Computed values

TeSeCl in C2/m; r²SCAN+rVV10; magnetization M 0.00 Bohr magnetons per atom
MgZn7Se8 in C2; r2SCAN; magnetization M 0.00 Bohr magnetons per atom